Calculated properties

Crystal & System & Theory & Remark & Shortest hydrogen bond (O-H···O), adsorbate H to acceptor [angstrom] & Largest change in C-C bond length on adsorption [angstrom] \\
\hline
tBuCOOH adsorbed on amorphous SiO2 with 4.1 F per nm² & coverage 0.69 per nm², intact & r2SCAN+rVV10 & one small patch, and a learned potential made the glass; the surface is metastable, as it has a lower form & 2.28 & 0.014 \\